r2SCAN+rVV10 predicts that MgCd3Te4 in Amm2 has a binding energy of a hydrogen-like donor of 18.8 meV, an orbital radius of a hydrogen-like donor of 40.3 Å and a static permittivity that screens a point charge of 9.5.
r2SCAN gives monoclinic CsCu3S2 in C2/m, #12 a binding energy of a hydrogen-like donor of 22.6 meV, an orbital radius of a hydrogen-like donor of 21.5 Å and a static permittivity that screens a point charge of 15.3.
r2SCAN+rVV10 predicts that orthorhombic Mg2ZnSe2S in Cmc2_1, #36 has a binding energy of a hydrogen-like donor of 59.3 meV, an orbital radius of a hydrogen-like donor of 16.6 Å and a static permittivity that screens a point charge of 7.3.
r2SCAN gives thortveitite-type In2Si2O7 a binding energy of a hydrogen-like donor of 94.6 meV, an orbital radius of a hydrogen-like donor of 9.0 Å and a static permittivity that screens a point charge of 8.6.
r2SCAN gives monoclinic Ga2Si2O7 in P2_1/c, #14 a binding energy of a hydrogen-like donor of 117.8 meV, an orbital radius of a hydrogen-like donor of 7.8 Å and a static permittivity that screens a point charge of 8.0.
r2SCAN+rVV10 gives Mg3HgTe4 in R3m a binding energy of a hydrogen-like donor of 19.8 meV, an orbital radius of a hydrogen-like donor of 36.9 Å and a static permittivity that screens a point charge of 9.8.
r2SCAN+rVV10 gives tetragonal MgAs4 in P4_12_12, #92 a binding energy of a hydrogen-like donor of 89.2 meV, an orbital radius of a hydrogen-like donor of 5.7 Å and a static permittivity that screens a point charge of 14.3.
r2SCAN predicts that monoclinic Sc3InS6 in C2/c, #15 has a binding energy of a hydrogen-like donor of 39.8 meV, an orbital radius of a hydrogen-like donor of 8.6 Å and a static permittivity that screens a point charge of 20.4.